DFT results

clean Ru(0001) vs. SiOCH modelled as methylated a-SiO$_2$ with 2.8 Si-CH$_3$/nm² and 1.4 OH/nm², initial uptake of (2,4-dimethylpentadienyl)(ethylcyclopentadienyl)ruthenium with no inhibitor, precursor pressure at the surface 10 Pa by transition-state theory on r²SCAN+rVV10 (no better than guessing on published processes) (remark: this method missed its lab check on sticking probabilities; first steps on ideal surfaces, not a film's selectivity; one patch of a glass that a learned potential made; the slab may have a lower form; this approach missed its lab check on selectivity; uptake on Ru(0001) may be too high; uptake on SiOCH may be too low) => log10 of the ratio of the uptake rate on Ru(0001) to that on SiOCH at 250 °C 11.0, log10 of the ratio of the uptake rate on Ru(0001) to that on SiOCH at 350 °C 9.5